Computed values

compound	symmetry	case	functional	remark	result
LiBGeS4	C2	-	DFT-HSE06	doubtful: it includes the strain energy of another functional's geometry	total energy with respect to the I-4 configuration with 100% unlike-atom pairs 140.4 meV atom⁻¹
Hf2CN4	P-3m1	+1% (0001) biaxial strain	DFT-HSE06	-	average volume per atom 12.5 Å^3/atom
MoSr2O5	I4mm	using the Ba2MoO5 cell parameters	DFT-PBEsol	-	calculated smallest valence-to-conduction band gap at the same k-point 3.254 eV
BaLaTi2N5	P4/mmm	+1% uniaxial strain along [001]	PET-OMat-S (machine-learned potential)	-	energy difference ΔE with respect to the unstrained lattice 0.759 meV atom⁻¹; applied uniaxial stress (σ > 0 for tension) 1.643 GPa